According to DFT (r2SCAN), C (space group Fd-3m, #227) (under (001)[100] shear, all other stress components relaxed) (remark: past the first instability in r2SCAN) has a length of the most stretched C–C bond at 31.5% shear strain of 1.772 angstrom, a length of the most stretched C–C bond at 35% shear strain of 1.812 angstrom, a length of the most stretched C–C bond at 38.5% shear strain of 1.856 angstrom and a length of the most stretched C–C bond at 42% shear strain of 1.916 angstrom.